Relaxed structures from a DFT study of C on Si's site next to interstitial C in SiC (P63mc)

They can include metastable forms and reference structures, such as a clean host or a free molecule. Learned potentials proposed many of the starting structures, and made any amorphous part.

A periodic cell (C202Si199, charge +2), relaxed in HSE06:
401
Lattice="15.3638 0 0 -7.6819 13.3055 0 0 0 20.1123" pbc="T T T"
Si -0.002 0.002 0.002
Si 12.29 0 0.002
Si 1.534 2.663 0.002
Si 10.753 2.662 0
Si 13.825 2.663 0.004
Si -3.074 5.324 0
Si -0.001 5.323 0.002
Si 3.072 5.322 0.003
Si 6.145 5.323 0.001
Si 9.217 5.323 -0.002
Si 1.537 7.983 -0.002
Si 4.609 7.983 0.002
Si 7.681 7.984 0.001
Si 3.074 10.644 -0.002
Si 6.145 10.645 0.003
C 0.003 0 1.889
C -1.533 2.66 1.891
C 1.538 2.659 1.889
C 4.612 2.658 1.885
C 7.686 2.659 1.883
C 10.758 2.66 1.886
C -3.07 5.321 1.886
C 0.004 5.318 1.89
C 3.076 5.317 1.892
C 6.149 5.32 1.888
C 9.221 5.321 1.885
C -4.605 7.982 1.883
C -1.531 7.979 1.88
C 1.542 7.979 1.885
C 4.614 7.981 1.89
C 7.686 7.982 1.888
C -6.141 10.643 1.885
C -3.067 10.641 1.879
C 0.008 10.64 1.876
C 3.08 10.642 1.885
C 6.152 10.645 1.892
C -4.606 13.304 1.885
C -1.53 13.302 1.879
C 1.543 13.304 1.88
C 4.615 13.304 1.89
Si 0.003 1.773 2.518
Si 3.075 1.774 2.508
Si 6.151 1.771 2.505
Si 9.223 1.771 2.509
Si 12.294 1.773 2.515
Si -1.534 4.434 2.515
Si 1.54 4.43 2.519
Si 4.614 4.431 2.514
Si 7.686 4.433 2.511
Si 10.758 4.434 2.512
Si -3.068 7.094 2.509
Si 0.006 7.092 2.51
Si 3.079 7.092 2.515
Si 6.151 7.093 2.516
Si 9.223 7.094 2.511
Si -4.604 9.754 2.505
Si -1.526 9.752 2.499
Si 1.546 9.752 2.507
Si 4.616 9.755 2.515
Si 7.688 9.755 2.514
Si -6.144 12.417 2.508
Si -3.066 12.415 2.499
Si 0.01 12.413 2.499
Si 3.08 12.415 2.51
Si 6.152 12.418 2.519
C 0.006 1.771 4.417
C 3.078 1.771 4.405
C 6.154 1.766 4.402
C 9.226 1.768 4.403
C 12.297 1.771 4.41
C -1.531 4.432 4.41
C 1.544 4.422 4.42
C 4.618 4.425 4.413
C 7.689 4.43 4.405
C 10.761 4.432 4.406
C -3.064 7.093 4.403
C 0.012 7.087 4.405
C 3.085 7.086 4.41
C 6.157 7.09 4.412
C 9.227 7.093 4.405
C -1.516 9.747 4.391
C 1.555 9.747 4.4
C -4.598 9.754 4.402
C 4.625 9.752 4.41
C 7.695 9.755 4.413
C -6.14 12.416 4.405
C -3.061 12.412 4.394
C 0.019 12.406 4.391
C 3.087 12.412 4.405
C 6.161 12.419 4.42
Si 0.014 0.003 5.039
Si 1.541 2.648 5.039
Si -1.533 2.66 5.029
Si 4.618 2.651 5.017
Si 7.692 2.657 5.018
Si 10.76 2.659 5.023
Si -3.068 5.319 5.023
Si 0.007 5.315 5.027
Si 3.081 5.313 5.03
Si 6.156 5.315 5.028
Si 9.225 5.318 5.023
Si -4.6 7.977 5.018
Si -1.523 7.974 5.016
Si 1.55 7.974 5.022
Si 4.621 7.977 5.027
Si 7.693 7.978 5.028
Si -6.132 10.642 5.017
Si -3.049 10.631 4.991
Si 0.022 10.632 5.009
Si 3.088 10.638 5.022
Si 6.158 10.642 5.03
Si -4.603 13.302 4.992
Si -1.513 13.292 4.991
Si 1.552 13.299 5.016
Si 4.619 13.304 5.027
C 4.617 2.637 6.928
C -1.532 2.659 6.921
C 7.689 2.654 6.909
C 10.759 2.658 6.913
C -3.068 5.32 6.913
C 0.01 5.311 6.917
C 3.084 5.304 6.921
C 6.154 5.309 6.92
C 9.224 5.319 6.912
C -4.599 7.981 6.909
C -1.518 7.972 6.905
C 1.555 7.969 6.911
C 4.624 7.975 6.917
C 7.697 7.983 6.92
C -6.121 10.65 6.928
C -3.03 10.623 6.881
C 0.033 10.626 6.897
C 3.094 10.636 6.911
C 6.167 10.645 6.921
C -4.587 13.293 6.888
C -1.497 13.279 6.881
C 1.556 13.296 6.905
C 4.624 13.303 6.917
C 0.028 0.007 6.953
C 1.544 2.634 6.953
Si 4.653 0.843 7.443
Si -4.548 11.516 7.443
Si 7.709 0.88 7.52
Si 10.766 0.886 7.537
Si 13.832 0.891 7.548
Si 0 3.543 7.548
Si 6.155 3.534 7.541
Si 9.223 3.546 7.538
Si 12.29 3.549 7.541
Si -1.529 6.201 7.537
Si 1.546 6.198 7.542
Si 4.618 6.2 7.543
Si 7.69 6.205 7.542
Si 10.759 6.206 7.538
Si -3.053 8.851 7.52
Si 0.021 8.854 7.532
Si 3.088 8.862 7.54
Si 6.158 8.867 7.543
Si 9.236 8.87 7.541
Si -1.491 11.505 7.507
Si 1.562 11.522 7.532
Si 4.624 11.529 7.542
Si 1.579 0.863 7.584
Si 3.075 3.535 7.55
Si 7.695 11.537 7.55
C 4.599 0.695 9.377
C 7.696 0.882 9.415
C 10.753 0.891 9.431
C 13.81 0.905 9.443
C 3.052 3.518 9.446
C 6.113 3.496 9.436
C 9.205 3.549 9.432
C -0.024 3.555 9.443
C 12.275 3.557 9.435
C -1.541 6.209 9.431
C 1.541 6.196 9.436
C 4.61 6.198 9.436
C 7.68 6.211 9.436
C 10.748 6.22 9.432
C -3.061 8.862 9.415
C 0.018 8.852 9.427
C 3.085 8.864 9.434
C 6.156 8.876 9.436
C 9.247 8.924 9.436
C -1.474 11.496 9.407
C 1.561 11.525 9.427
C 4.623 11.535 9.436
C -4.448 11.636 9.377
C 7.698 11.564 9.446
C 1.539 0.886 9.625
C -4.11 13.017 9.672
Si -2.973 10.602 10.035
Si 0.049 10.616 10.049
Si -1.449 13.24 10.035
Si 12.274 0 10.063
Si 15.272 0 10.123
Si 4.565 2.607 10.062
Si 1.491 2.741 10.123
Si 7.678 2.653 10.055
Si 10.742 2.666 10.057
Si 13.799 2.678 10.069
Si -0.009 5.337 10.063
Si 3.075 5.319 10.063
Si 6.137 5.306 10.056
Si 9.214 5.325 10.056
Si 12.281 5.331 10.057
Si -4.604 7.991 10.055
Si -1.522 7.976 10.052
Si 1.551 7.973 10.056
Si 4.617 7.979 10.057
Si 7.692 7.999 10.056
Si 3.09 10.637 10.056
Si 6.149 10.645 10.063
Si -6.121 10.71 10.062
Si 1.55 13.297 10.052
C 2.567 0.292 10.463
C 6.124 0.006 11.905
C 9.201 0.002 11.936
C 12.264 0.007 11.947
C 2.903 0.099 11.869
C 4.577 2.638 11.941
C 7.667 2.659 11.937
C 10.737 2.667 11.941
C -0.019 5.343 11.947
C 3.063 5.323 11.946
C 6.138 5.317 11.939
C 9.21 5.327 11.94
C 12.277 5.335 11.941
C -4.615 7.998 11.937
C -1.546 7.998 11.936
C 1.535 7.985 11.941
C 4.609 7.984 11.941
C 7.683 7.993 11.939
C -0.001 10.645 11.932
C 3.071 10.645 11.941
C -6.141 10.684 11.941
C -3.089 10.661 11.905
C 6.14 10.652 11.946
C 15.299 0.017 11.981
C 1.489 2.71 11.981
C 13.8 2.677 11.951
Si -3.108 12.439 12.505
Si -0.047 1.801 12.604
Si 6.134 1.776 12.567
Si 9.205 1.776 12.572
Si 12.266 1.782 12.581
Si 3.013 1.865 12.621
Si 4.6 4.44 12.572
Si 7.676 4.437 12.572
Si 10.743 4.442 12.574
Si -1.555 4.453 12.581
Si 1.511 4.481 12.599
Si -3.081 7.107 12.572
Si -0.01 7.114 12.576
Si 3.071 7.102 12.576
Si 6.143 7.098 12.571
Si 9.214 7.101 12.572
Si -4.617 9.766 12.567
Si -1.538 9.768 12.566
Si 1.537 9.757 12.574
Si 4.603 9.756 12.576
Si 7.673 9.763 12.572
Si -6.254 12.425 12.621
Si -0.01 12.415 12.566
Si 3.053 12.418 12.576
Si 6.093 12.418 12.599
C -3.113 12.442 14.406
C -0.02 1.786 14.481
C 3.051 1.788 14.477
C 6.132 1.779 14.452
C 9.207 1.777 14.46
C 12.277 1.779 14.468
C -1.547 4.445 14.468
C 4.6 4.437 14.46
C 7.674 4.438 14.46
C 10.746 4.44 14.463
C 1.523 4.452 14.479
C -3.081 7.105 14.46
C -0.01 7.109 14.463
C 3.068 7.101 14.464
C 6.141 7.099 14.459
C 9.213 7.102 14.46
C -4.62 9.767 14.452
C -1.55 9.771 14.452
C 1.528 9.762 14.461
C 4.603 9.76 14.464
C 7.676 9.765 14.46
C -6.169 12.431 14.477
C -0.019 12.424 14.452
C 3.057 12.421 14.463
C 6.124 12.422 14.479
Si 3.053 0.012 15.09
Si 6.126 0.007 15.066
Si 9.204 0.004 15.084
Si 12.271 0.006 15.096
Si 15.335 0.012 15.105
Si 1.511 2.68 15.106
Si 4.604 2.67 15.092
Si 7.674 2.665 15.083
Si 10.742 2.667 15.089
Si 13.806 2.674 15.098
Si -0.015 5.337 15.096
Si 3.066 5.332 15.094
Si 6.141 5.326 15.085
Si 9.211 5.327 15.086
Si 12.28 5.331 15.089
Si -1.547 7.994 15.084
Si 1.53 7.989 15.088
Si 4.605 7.986 15.088
Si 7.676 7.986 15.085
Si 10.747 7.989 15.083
Si -0.009 10.65 15.081
Si 3.065 10.647 15.088
Si 6.134 10.646 15.094
Si 9.208 10.644 15.092
Si -3.088 10.658 15.067
C 3.064 0.006 16.966
C 6.131 0.001 16.953
C 9.209 0.002 16.966
C 12.281 0.004 16.976
C 15.353 0.005 16.98
C 1.527 2.668 16.98
C 4.602 2.665 16.97
C 7.673 2.663 16.966
C 10.746 2.665 16.971
C 13.817 2.667 16.978
C -0.008 5.329 16.976
C 3.069 5.326 16.974
C 6.14 5.325 16.969
C 9.212 5.326 16.969
C 12.284 5.328 16.971
C -1.543 7.991 16.966
C 1.533 7.986 16.97
C 4.606 7.985 16.971
C 7.677 7.987 16.969
C 10.748 7.99 16.966
C -0.006 10.648 16.964
C 3.068 10.646 16.97
C 6.14 10.646 16.974
C 9.212 10.649 16.97
C -3.081 10.657 16.953
Si 1.527 0.893 17.605
Si 4.603 0.89 17.597
Si 7.673 0.888 17.591
Si 10.745 0.891 17.602
Si 13.816 0.893 17.608
Si -0.011 3.556 17.608
Si 3.067 3.554 17.605
Si 6.141 3.552 17.6
Si 9.211 3.552 17.599
Si 12.281 3.554 17.604
Si -1.544 6.216 17.602
Si 1.532 6.213 17.603
Si 4.606 6.213 17.604
Si 7.677 6.212 17.6
Si 10.748 6.214 17.599
Si -3.078 8.878 17.591
Si -0.004 8.874 17.597
Si 3.07 8.872 17.601
Si 6.141 8.872 17.604
Si 9.213 8.873 17.6
Si -4.615 11.536 17.597
Si -1.542 11.535 17.59
Si 1.532 11.533 17.597
Si 4.603 11.534 17.603
Si 7.674 11.534 17.605
C 1.535 0.888 19.493
C 4.607 0.887 19.487
C 7.679 0.887 19.483
C 10.753 0.888 19.491
C 13.825 0.889 19.496
C -0.003 3.55 19.496
C 3.071 3.549 19.494
C 6.144 3.549 19.49
C 9.216 3.549 19.489
C 12.288 3.55 19.494
C -1.538 6.21 19.491
C 1.536 6.209 19.493
C 4.608 6.209 19.494
C 7.68 6.211 19.491
C 10.753 6.211 19.489
C -3.074 8.873 19.483
C 0 8.87 19.486
C 3.073 8.87 19.491
C 6.145 8.871 19.494
C 9.217 8.872 19.49
C -4.61 11.533 19.487
C -1.537 11.532 19.482
C 1.537 11.532 19.486
C 4.61 11.532 19.493
C 7.681 11.533 19.494
Si 3.072 0.001 20.109
Si 6.146 -0.001 20.104
Si 9.218 0 20.106
Si 4.609 2.662 20.11
Si 7.681 2.661 20.108
Si -4.609 7.985 20.108
Si -1.536 7.984 20.106
Si -6.146 10.645 20.11
Si -3.072 10.645 20.104
Si 0.002 10.644 20.103

A periodic cell (C202Si199, charge +1, net moment 1 μB), relaxed in HSE06:
401
Lattice="15.3638 0 0 -7.6819 13.3055 0 0 0 20.1123" pbc="T T T"
Si 3.074 0.001 -0.002
Si 6.148 0.002 0.003
Si 9.22 0.001 0.003
Si 1.537 2.661 -0.001
Si 4.612 2.663 0.003
Si 7.685 2.663 0.006
Si 10.757 2.662 0
Si -3.072 5.323 -0.002
Si 0 5.323 0
Si 3.074 5.323 0.003
Si 6.147 5.324 0.003
Si 9.22 5.324 0
Si -1.536 7.984 0
Si 1.537 7.984 0.002
Si 4.609 7.984 -0.001
Si -3.072 10.645 -0.001
Si 0.001 10.646 0.003
Si 3.073 10.644 -0.001
C 6.142 0 1.89
C 1.534 2.659 1.885
C 4.607 2.658 1.89
C 7.678 2.659 1.892
C 10.751 2.66 1.886
C 13.824 2.659 1.882
C -0.003 5.32 1.886
C 3.071 5.318 1.89
C 6.141 5.318 1.891
C 9.215 5.32 1.886
C 12.288 5.321 1.884
C -1.54 7.982 1.886
C 1.532 7.981 1.889
C 4.604 7.979 1.885
C 7.677 7.979 1.88
C 10.75 7.981 1.882
C -3.077 10.643 1.885
C -0.005 10.645 1.89
C 3.067 10.642 1.885
C 6.138 10.64 1.876
C 9.213 10.641 1.879
C -4.612 13.304 1.885
C 1.531 13.304 1.891
C 4.603 13.304 1.88
C 7.676 13.302 1.879
Si -0.005 1.771 2.507
Si 3.07 1.773 2.512
Si 6.142 1.772 2.521
Si 9.215 1.773 2.517
Si 12.287 1.771 2.51
Si -1.541 4.433 2.511
Si 1.532 4.433 2.513
Si 4.605 4.429 2.522
Si 7.679 4.433 2.517
Si 10.751 4.433 2.513
Si -3.077 7.094 2.511
Si -0.005 7.093 2.515
Si 3.067 7.092 2.516
Si 6.14 7.092 2.512
Si 9.213 7.094 2.51
Si -4.614 9.755 2.507
Si -1.541 9.755 2.513
Si 1.53 9.755 2.516
Si 4.601 9.753 2.509
Si 7.673 9.752 2.502
Si -6.151 12.415 2.504
Si -3.075 12.417 2.512
Si -0.008 12.419 2.522
Si 3.066 12.416 2.512
Si 6.136 12.413 2.502
C -0.009 1.768 4.399
C 3.066 1.77 4.406
C 6.138 1.77 4.419
C 9.211 1.771 4.411
C 12.283 1.768 4.403
C -1.544 4.43 4.404
C 1.528 4.43 4.406
C 4.601 4.42 4.422
C 7.675 4.431 4.411
C 10.748 4.432 4.406
C -3.081 7.093 4.404
C -0.01 7.091 4.409
C 3.062 7.087 4.409
C 6.133 7.087 4.405
C 9.209 7.092 4.403
C 4.593 9.748 4.401
C 7.663 9.747 4.391
C -4.619 9.753 4.399
C -1.545 9.753 4.406
C 1.523 9.753 4.409
C -6.157 12.412 4.396
C -3.08 12.415 4.406
C -0.017 12.419 4.422
C 3.058 12.413 4.405
C 6.127 12.407 4.391
Si 6.127 0.002 5.046
Si 4.601 2.644 5.046
Si 1.527 2.656 5.017
Si 7.677 2.658 5.032
Si 10.749 2.658 5.026
Si 13.819 2.656 5.02
Si -0.009 5.316 5.027
Si 3.063 5.313 5.031
Si 6.137 5.314 5.03
Si 9.212 5.319 5.026
Si 12.284 5.318 5.024
Si -1.547 7.979 5.027
Si 1.525 7.977 5.028
Si 4.597 7.975 5.025
Si 7.669 7.975 5.018
Si 10.746 7.979 5.02
Si -3.082 10.639 5.017
Si -0.013 10.641 5.031
Si 3.059 10.638 5.025
Si 6.127 10.634 5.013
Si 9.197 10.632 5
Si -4.617 13.301 5.009
Si 1.525 13.303 5.03
Si 4.595 13.298 5.018
Si 7.66 13.293 5
C 1.527 2.65 6.908
C 7.675 2.657 6.923
C 10.748 2.658 6.914
C 13.818 2.653 6.908
C -0.009 5.312 6.918
C 3.062 5.306 6.921
C 6.134 5.309 6.919
C 9.212 5.319 6.914
C 12.284 5.319 6.912
C -1.55 7.981 6.918
C 1.522 7.975 6.916
C 4.592 7.971 6.912
C 7.663 7.971 6.905
C 10.743 7.98 6.908
C -3.088 10.642 6.908
C -0.019 10.644 6.921
C 3.053 10.636 6.912
C 6.118 10.629 6.899
C 9.181 10.623 6.879
C -4.635 13.291 6.899
C 1.519 13.303 6.919
C 4.589 13.296 6.905
C 7.645 13.284 6.88
C 6.112 0.006 6.957
C 4.598 2.629 6.958
Si 1.495 0.862 7.469
Si 10.742 0.884 7.54
Si 13.803 0.878 7.525
Si -0.007 3.533 7.537
Si 9.216 3.547 7.543
Si 12.286 3.545 7.539
Si -1.545 6.205 7.541
Si 1.527 6.2 7.543
Si 4.598 6.198 7.543
Si 7.673 6.2 7.54
Si 10.749 6.207 7.539
Si -3.089 8.872 7.537
Si -0.013 8.867 7.543
Si 3.058 8.862 7.541
Si 6.127 8.857 7.535
Si 9.198 8.854 7.525
Si -4.652 11.509 7.469
Si 1.521 11.528 7.543
Si 4.588 11.522 7.535
Si 7.648 11.512 7.516
Si 4.552 0.854 7.608
Si 7.67 0.887 7.552
Si 3.065 3.533 7.551
Si 6.14 3.538 7.552
Si -1.553 11.533 7.551
C 1.502 0.736 9.353
C 7.689 0.901 9.446
C 10.748 0.889 9.433
C 13.798 0.879 9.418
C 0.026 3.499 9.433
C 3.086 3.517 9.447
C 6.161 3.548 9.446
C 12.299 3.549 9.432
C 9.229 3.555 9.437
C -1.536 6.21 9.435
C 1.534 6.197 9.436
C 4.603 6.196 9.437
C 7.68 6.203 9.433
C 10.759 6.217 9.432
C 9.197 8.85 9.418
C -3.102 8.918 9.433
C -0.012 8.874 9.436
C 3.06 8.863 9.434
C 6.127 8.854 9.428
C 1.521 11.533 9.437
C 4.586 11.524 9.428
C 7.63 11.502 9.412
C -4.757 11.578 9.353
C -1.557 11.559 9.447
C 4.582 0.872 9.643
C -5.18 12.976 9.732
Si 6.111 10.625 10.046
Si 9.15 10.608 10.033
Si 7.616 13.265 10.033
Si 9.227 -0.001 10.063
Si 1.569 2.586 10.051
Si 13.829 2.648 10.051
Si 4.643 2.724 10.124
Si 7.703 2.674 10.069
Si 10.763 2.663 10.056
Si -3.071 5.323 10.055
Si 0.006 5.302 10.053
Si 3.069 5.313 10.062
Si 6.149 5.331 10.063
Si 9.224 5.329 10.056
Si -1.551 7.999 10.053
Si 1.527 7.978 10.056
Si 4.596 7.974 10.056
Si 7.667 7.974 10.051
Si 10.744 7.992 10.051
Si -0.01 10.646 10.062
Si 3.058 10.638 10.056
Si -3.121 10.711 10.051
Si -1.465 13.304 10.124
Si 4.593 13.298 10.051
C 3.533 0.266 10.474
C 0.024 0.007 11.911
C 9.247 0.006 11.948
C 12.309 0.001 11.937
C 3.26 0.108 11.904
C 1.571 2.639 11.94
C -1.521 2.66 11.936
C 10.772 2.667 11.942
C -3.064 5.327 11.94
C 0.007 5.317 11.938
C 3.082 5.325 11.947
C 6.165 5.344 11.948
C 9.231 5.334 11.942
C -4.603 7.998 11.936
C -1.538 7.993 11.938
C 1.537 7.984 11.941
C 4.611 7.986 11.942
C 7.692 7.999 11.937
C 3.076 10.645 11.942
C 6.148 10.646 11.933
C -6.128 10.662 11.911
C -3.075 10.685 11.94
C 0.006 10.651 11.947
C 6.216 0.015 11.984
C 4.657 2.715 11.984
C 7.708 2.677 11.952
Si -6.091 12.45 12.485
Si 0.016 1.775 12.565
Si 6.189 1.799 12.602
Si 9.243 1.781 12.579
Si 12.306 1.775 12.57
Si 3.137 1.863 12.624
Si -1.53 4.435 12.569
Si 1.546 4.436 12.568
Si 10.766 4.442 12.572
Si 4.635 4.481 12.597
Si 7.7 4.453 12.579
Si -3.07 7.102 12.569
Si 0.002 7.098 12.568
Si 3.075 7.102 12.573
Si 6.157 7.116 12.574
Si 9.227 7.109 12.57
Si -4.601 9.771 12.565
Si -1.531 9.766 12.568
Si 1.542 9.756 12.573
Si 4.612 9.759 12.571
Si 7.691 9.774 12.563
Si -2.964 12.43 12.624
Si 0.052 12.418 12.597
Si 3.095 12.419 12.574
Si 6.164 12.418 12.563
C -6.103 12.443 14.404
C 0.015 1.781 14.454
C 3.095 1.792 14.484
C 6.165 1.785 14.483
C 9.232 1.779 14.468
C 12.303 1.777 14.46
C -1.529 4.438 14.459
C 1.546 4.438 14.46
C 7.693 4.445 14.468
C 10.763 4.44 14.463
C 4.623 4.454 14.48
C -3.067 7.102 14.459
C 0.005 7.099 14.459
C 3.079 7.102 14.464
C 6.156 7.109 14.464
C 9.227 7.106 14.46
C -4.596 9.767 14.454
C -1.529 9.765 14.46
C 1.544 9.76 14.464
C 4.618 9.763 14.461
C 7.697 9.772 14.452
C -3.046 12.429 14.484
C 0.023 12.422 14.48
C 3.089 12.421 14.464
C 6.166 12.424 14.452
Si 0.025 0.006 15.062
Si 3.092 0.012 15.089
Si 6.174 0.011 15.106
Si 9.239 0.006 15.095
Si 12.308 0.004 15.082
Si -1.526 2.665 15.081
Si 1.542 2.671 15.092
Si 4.633 2.681 15.106
Si 7.702 2.673 15.097
Si 10.768 2.667 15.087
Si -3.065 5.327 15.083
Si 0.006 5.326 15.083
Si 3.079 5.332 15.092
Si 6.161 5.338 15.095
Si 9.23 5.332 15.087
Si -4.601 7.991 15.081
Si -1.53 7.987 15.083
Si 1.541 7.986 15.086
Si 4.616 7.99 15.086
Si 7.693 7.996 15.082
Si -3.061 10.645 15.092
Si 0.011 10.646 15.092
Si 3.082 10.647 15.086
Si -6.128 10.663 15.062
Si 6.157 10.651 15.079
C 0.015 0.002 16.952
C 3.083 0.006 16.968
C 6.158 0.006 16.982
C 9.229 0.004 16.977
C 12.301 0.003 16.966
C -1.527 2.664 16.966
C 1.544 2.666 16.972
C 4.62 2.669 16.982
C 7.693 2.668 16.978
C 10.764 2.665 16.971
C -3.066 5.326 16.968
C 0.006 5.325 16.968
C 3.077 5.327 16.974
C 6.155 5.33 16.977
C 9.226 5.328 16.971
C -4.602 7.99 16.966
C -1.531 7.987 16.968
C 1.54 7.986 16.971
C 4.614 7.987 16.97
C 7.689 7.991 16.966
C -3.065 10.649 16.972
C 0.006 10.646 16.974
C 3.078 10.647 16.97
C 6.152 10.648 16.963
C -6.137 10.657 16.952
Si 1.543 0.89 17.597
Si 4.619 0.893 17.605
Si 7.694 0.893 17.608
Si 10.765 0.891 17.601
Si 13.838 0.888 17.59
Si 0.005 3.552 17.6
Si 3.079 3.554 17.605
Si 6.157 3.556 17.608
Si 9.229 3.554 17.604
Si 12.299 3.552 17.598
Si -1.531 6.213 17.598
Si 1.54 6.213 17.602
Si 4.615 6.214 17.603
Si 7.69 6.216 17.601
Si 10.761 6.215 17.598
Si -3.067 8.873 17.6
Si 0.005 8.872 17.602
Si 3.077 8.873 17.6
Si 6.15 8.874 17.596
Si 9.224 8.879 17.59
Si -4.603 11.536 17.597
Si -1.528 11.534 17.605
Si 1.543 11.534 17.603
Si 4.615 11.534 17.596
Si 7.689 11.536 17.589
C 1.538 0.888 19.487
C 4.612 0.889 19.494
C 7.685 0.89 19.497
C 10.757 0.888 19.492
C 13.831 0.887 19.483
C 0.002 3.549 19.49
C 3.075 3.549 19.494
C 12.294 3.549 19.489
C 6.149 3.55 19.497
C 9.221 3.55 19.494
C -1.534 6.211 19.49
C 1.538 6.21 19.493
C 4.61 6.209 19.493
C 7.684 6.211 19.491
C 10.757 6.211 19.489
C -3.071 8.872 19.49
C 0.001 8.872 19.493
C 3.073 8.871 19.491
C 6.146 8.87 19.486
C 9.22 8.874 19.483
C -4.608 11.533 19.487
C -1.535 11.533 19.494
C 1.537 11.533 19.493
C 4.609 11.532 19.486
C 7.683 11.532 19.482
Si 0.001 -0.001 20.105
Si 12.292 0 20.107
Si -1.535 2.661 20.108
Si -4.609 7.985 20.108
Si 7.682 7.985 20.107
Si -6.146 10.645 20.105
Si 6.145 10.644 20.104
